| Compound | Space group | Case | Functional | Undoped Seebeck coefficient at 900 K [μV/K] |
|---|---|---|---|---|
| ordered Sn0.5Ge0.5Te0.5Se0.5 | P2_1/m | temperature: 900, bands: hse06 | Boltzmann transport at a constant relaxation time (r²SCAN's bands fitted to HSE06's, with spin-orbit coupling) | -130 |